Ru(dmbd)(CO)2 adsorbed on Al-terminated RuAl(100), dmbd: 2,3-dimethylbutadiene by rev-vdW-DF2 → smallest bond length between Ru of the adsorbate and Al of the surface 2.67 angstrom, minimum Ru-Ru bond length between adsorbate and surface 3.10 angstrom, smallest bond length between C of the adsorbate and Al of the surface 2.25 angstrom, d$_{max}$(C-C) within the adsorbate 1.52 angstrom, max. Ru-C bond length (adsorbate) 2.25 angstrom, carbon–oxygen bond length in the adsorbate 1.17 angstrom